Calculated properties

crystal  symmetry  system  functional  spin-up minus spin-down electron count in the atom's Voronoi cell [electrons]  integrated s spin density inside the atomic PAW sphere [electrons]  Nd↑ − Nd↓ in the atom's PAW sphere [electrons]
diamond cubic Si  Fd-3m  Zn on Si's site next to interstitial Cu, charge 0, spin 1/2, about Cs symmetry, nucleus: Si with 3 Si at 2.34 to 2.36 Å, 1 Zn at 2.42 Å and 1 Cu at 2.64 Å, 3.93 Å from the atom with the most spin  DFT-HSE06  0.003  -0.001  0.001